MnAgCu2 (space group R-3m)
functional: r2SCAN meta-GGA
a-axis length: 4.280 Å
unit-cell parameter c: 10.52 Å
density: 8.658 g cm⁻³
average distance from each atom to its closest neighbor: 2.619 Å
minimum distance from Mn to its nearest neighbors: 2.619 Å
maximum first-shell Mn–neighbour separation r_max: 2.637 Å

trigonal ZnLiNaS2 (space group P3m1, trigonal)
functional: TASK
harmonic mean of the directional hole effective masses: 0.964 m_0

Zr2Pt3Pd3 (space group Pmmm)
functional: WC
density of electronic states g(E) within roughly 0.2 eV on either side of the Fermi level: 0.192 states/eV per atom

SnSi3O8 (space group C2)
functional: MACE-MPA-0+D3(BJ) (machine-learned potential)
average volume per atom: 15.1 A^3/atom